compound	space group	system	method	remark	result
TiRu	Pm-3m	bound Cl–vacancy pair, with the vacancy on the Ti site,, Cl next to 8 Ru and 5 Ti	DFT-r2SCAN	not checked against measurements	binding energy of interstitial Cl to the vacancy (positive if they attract, without zero-point energy) 4.21 eV; binding energy of interstitial Cl to the vacancy (positive if they attract, with zero-point energy) 4.26 eV
ZrB2	P6/mmm	bound Cl–vacancy pair, with the vacancy on the Zr site,, Cl next to 4 B and 2 Zr	PBEsol on rescaled r2SCAN geometries	not checked against measurements	binding energy of interstitial Cl to the vacancy (positive if they attract, without zero-point energy) 7.56 eV; binding energy of interstitial Cl to the vacancy (positive if they attract, with zero-point energy from r2SCAN) 7.60 eV
Ti2CN	I4_1/amd	bound Cl–vacancy pair, with the vacancy on the N site,, Cl next to 6 Ti and 8 C and 4 N	PBEsol on rescaled r2SCAN geometries	not checked against measurements; the lowest interstitial has a host atom off its site, which may take a high barrier to reach; in the undisturbed crystal it would dissolve less, bind to vacancies much more strongly and perhaps move faster; the small cell strains the interstitial, raising its energy	binding energy of interstitial Cl to the vacancy (positive if they attract, without zero-point energy) 5.47 eV; binding energy of interstitial Cl to the vacancy (positive if they attract, with zero-point energy from r2SCAN) 5.47 eV